Simulation summary

crystal; system; method; remark; mean ICOHP per Cl-Ge bond, added Cl with 1 Ge neighbors [eV]; ⟨ICOBI⟩(Cl–Ge), added Cl, CN_Ge = 1
Cl-covered Ge(100) at 3.1 Cl atoms/nm², starting from the clean p(2×2) buckled-dimer surface; 1.28 nm² cell; r2SCAN+rVV10; from a provisional projection; -6.34; 0.89